Simulation summary

r2SCAN+rVV10 run on H-Si(100) surface (2×1, 1 H on each dimer atom), etch step (*Si)2(*SiH)CH + H(g) → (*Si)(*SiH)CH2 + *Si• (H• breaking the C-Si back bond, from the C side; C in place of the reacting Si atom), cell area 1.18 nm² finished: length of the new C-H bond in the product = 1.11 Å